r2SCAN+rVV10 run on Al+Ta co-substituted ZrO2 with the tetragonal P42/nmc structure (cation-site fractions: 12.5% Al, 12.5% Ta), 0 GPa, Zr24Al4Ta4O64 quasirandom supercell, single configuration (remark: the tetragonal cell is distorted, and is tetragonal only on average) finished: mean Bader charge on Al atoms = 2.59 e, mean Bader charge on Zr atoms = 2.69 e, mean Bader charge on Ta atoms = 3.03 e, mean Bader charge on O atoms = -1.36 e
LAK on r2SCAN geometries run on amorphous InGaZnO4, O atom (bonded to 2 Ga; to 2 Ga and 1 Zn without the defect; 1.84 Å from the defect) at interstitial H (charge +1; as a hydroxyl; nearest metals In at 2.5 Å, In at 2.7 Å, Ga at 2.7 Å, Ga at 2.9 Å and In at 3.1 Å) (remark: such values missed their lab check; a learned potential made the glass) finished: C_Q(¹⁷O) = -5.84 MHz